First-principles data

Q: What does PET-MAD, by classical dynamics give for Rb3LaF6 in P21/c (element: F, temperature: 800, vacancies: 0) (remark: an upper limit)?
A: The log10 of the F tracer diffusivity (or its upper bound) at 800 K in the defect-free crystal from universal MLIP molecular dynamics is -8.38 cm²/s and the decimal logarithm of the perfect-crystal fluorine-ion conductivity at 800 K (universal-potential molecular dynamics, estimate or upper limit) is -3.61 S/cm.

Q: What does PET-MAD, by classical dynamics give for YZrF7 in P21 (element: F, temperature: 800, vacancies: 0) (remark: an upper limit)?
A: The log10 of the F tracer diffusivity (or its upper bound) at 800 K in the defect-free crystal from universal MLIP molecular dynamics is -8.09 cm²/s and the decimal logarithm of the perfect-crystal fluorine-ion conductivity at 800 K (universal-potential molecular dynamics, estimate or upper limit) is -3.02 S/cm.

Q: What does PET-MAD, by classical dynamics give for trigonal Rb2HfF6 in P-3m1 (element: F, temperature: 800, vacancies: 0) (remark: an upper limit)?
A: The log10 of the F tracer diffusivity (or its upper bound) at 800 K in the defect-free crystal from universal MLIP molecular dynamics is -8.32 cm²/s and the decimal logarithm of the perfect-crystal fluorine-ion conductivity at 800 K (universal-potential molecular dynamics, estimate or upper limit) is -3.42 S/cm.

Task: estimate the PET-MAD, by classical dynamics result for CsPb5F11 in Cm (element: F, temperature: 800, vacancies: 0).
Answer: log10 of the F tracer diffusivity (or its upper bound) at 800 K in the defect-free crystal from universal MLIP molecular dynamics -4.70 cm²/s, decimal logarithm of the perfect-crystal fluorine-ion conductivity at 800 K (universal-potential molecular dynamics, estimate or upper limit) 0.35 S/cm and Ea for F diffusion (perfect crystal, uMLIP-MD) 0.25 eV

Task: estimate the PET-MAD, by classical dynamics result for LaNiF7 in P21 (element: F, temperature: 800, vacancies: 0) (remark: an upper limit).
Answer: log10 of the F tracer diffusivity (or its upper bound) at 800 K in the defect-free crystal from universal MLIP molecular dynamics -7.47 cm²/s and decimal logarithm of the perfect-crystal fluorine-ion conductivity at 800 K (universal-potential molecular dynamics, estimate or upper limit) -2.37 S/cm

Q: What does PET-MAD, by classical dynamics give for trigonal K2HfF6 in P-3m1 (element: F, temperature: 800, vacancies: 0) (remark: an upper limit)?
A: The log10 of the F tracer diffusivity (or its upper bound) at 800 K in the defect-free crystal from universal MLIP molecular dynamics is -8.03 cm²/s and the decimal logarithm of the perfect-crystal fluorine-ion conductivity at 800 K (universal-potential molecular dynamics, estimate or upper limit) is -3.08 S/cm.

Q: What does PET-MAD, by classical dynamics give for CsPbF3 in R3c (element: F, temperature: 800, vacancies: 0)?
A: The log10 of the F tracer diffusivity (or its upper bound) at 800 K in the defect-free crystal from universal MLIP molecular dynamics is -7.45 cm²/s, the decimal logarithm of the perfect-crystal fluorine-ion conductivity at 800 K (universal-potential molecular dynamics, estimate or upper limit) is -2.58 S/cm and the Ea for F diffusion (perfect crystal, uMLIP-MD) is 1.08 eV.

Task: estimate the PET-MAD, by classical dynamics result for triclinic BaGaSnF7 in P-1 (element: F, temperature: 800, vacancies: 0) (remark: an upper limit).
Answer: log10 of the F tracer diffusivity (or its upper bound) at 800 K in the defect-free crystal from universal MLIP molecular dynamics -6.74 cm²/s and decimal logarithm of the perfect-crystal fluorine-ion conductivity at 800 K (universal-potential molecular dynamics, estimate or upper limit) -1.73 S/cm

Task: estimate the PET-MAD, by classical dynamics result for hexagonal RbPbBiF6 in P-6 (element: F, temperature: 800, vacancies: 0) (remark: from simulated cells that differ widely).
Answer: log10 of the F tracer diffusivity (or its upper bound) at 800 K in the defect-free crystal from universal MLIP molecular dynamics -5.23 cm²/s and decimal logarithm of the perfect-crystal fluorine-ion conductivity at 800 K (universal-potential molecular dynamics, estimate or upper limit) -0.19 S/cm

Q: What does PET-MAD, by classical dynamics give for KLaF4 in I41/amd (element: F, temperature: 800, vacancies: 0) (remark: an upper limit)?
A: The log10 of the F tracer diffusivity (or its upper bound) at 800 K in the defect-free crystal from universal MLIP molecular dynamics is -7.23 cm²/s and the decimal logarithm of the perfect-crystal fluorine-ion conductivity at 800 K (universal-potential molecular dynamics, estimate or upper limit) is -2.06 S/cm.

Task: estimate the PET-MAD, by classical dynamics result for Cs2KBiF6 in R-3 (element: F, temperature: 800, vacancies: 0) (remark: an upper limit).
Answer: log10 of the F tracer diffusivity (or its upper bound) at 800 K in the defect-free crystal from universal MLIP molecular dynamics -8.35 cm²/s and decimal logarithm of the perfect-crystal fluorine-ion conductivity at 800 K (universal-potential molecular dynamics, estimate or upper limit) -3.58 S/cm

Q: What does PET-MAD, by classical dynamics give for monoclinic Rb2BaHgF6 in P21/c (element: F, temperature: 800, vacancies: 0)?
A: The log10 of the F tracer diffusivity (or its upper bound) at 800 K in the defect-free crystal from universal MLIP molecular dynamics is -5.65 cm²/s, the decimal logarithm of the perfect-crystal fluorine-ion conductivity at 800 K (universal-potential molecular dynamics, estimate or upper limit) is -0.83 S/cm and the Ea for F diffusion (perfect crystal, uMLIP-MD) is 0.38 eV.

Task: estimate the PET-MAD, by classical dynamics result for orthorhombic Rb2ZrF6 in Cmcm (element: F, temperature: 800, vacancies: 0) (remark: from simulated cells that differ widely).
Answer: log10 of the F tracer diffusivity (or its upper bound) at 800 K in the defect-free crystal from universal MLIP molecular dynamics -5.65 cm²/s